KCNS (Pbcm), (010) surface, 13.1 Å film / HSE06@PBE / conduction band minimum below the vacuum level 1.35 eV
Al₂In₂N₃As (Pm, #6), neutral Al vacancy (VAl) (site 3 of 4), 32-atom cell, chemical potentials of the pure elements / r2SCAN+D3(BJ)-ATM / formation energy 5.83 eV
ScNaS₂ (R3̄m, #166) / HISS / computed energy band gap 3.25 eV
NiCaGe (P4/nmm, #129), (100) surface, film 12.4 angstroms in thickness / DFT-HSE06 (remark: doubtful: it includes the strain energy of another functional's geometry) / γ_surf 0.90 J/m²
CdTlBr₃ (Pnma, #62), (001) surface, film 22.8 angstroms in thickness / DFT-r2SCAN / γ_surf 0.12 J/m²
Sn2SiN4 (Imma) / PET-OMAD-S+D3(BJ) (machine-learned potential) / Hill-averaged shear modulus GH 137.6 GPa / E_VRH 339.8 GPa / frequency of the highest optical mode at Γ in the computed cell 814.8 cm⁻¹ / ΔH_mix relative to Si₃N₄ (Fd3̄m) and Sn₃N₄ (Fd3̄m) 113.8 meV/atom / VRH Poisson's ratio 0.235 / theoretical Vickers hardness (Hv, empirical model) 20.78 GPa
VMo₃S₄Se₄ (Imm2, #44) / r2SCAN+rVV10 / lattice parameter a 3.243 angstrom / unit-cell edge length b 25.18 angstrom / cell parameter along the c axis 5.613 angstrom
AlCu₃Ti₂ (Cmmm, #65), (100) surface, film 8.3 angstroms in thickness / DFT-r2SCAN / mean density of states in a window of roughly ±0.2 eV centred on EF 0.623 states/eV per atom / spin polarization ratio near the Fermi energy 25.30 % / maximum spin magnetic moment on a single atom 0.871 μB
ScGeSb₃Te₇ (P3m1, #156), Bi-on-Te substitution (BiTe) (site 6 of 7), substitution level 1/28 / PET-MAD-S 1.6 (machine-learned potential) (remark: doubtful: it includes the strain energy of another functional's geometry) / ΔE_sub 1.13 eV
PbPdO₂ (lead palladium oxide) (Imma, #74), neutral Pd vacancy (VPd), 32-atom cell, chemical potentials of the pure elements / DFT-r2SCAN / formation energy 1.97 eV
OsIn3 (P42/mnm) / DFT-r2SCAN / median optical transition energy 3.147 eV
YAlGe (I4/mmm), Zn substituting for Al, 1 in 10 / r2SCAN+rVV10 / ΔE_sub -0.05 eV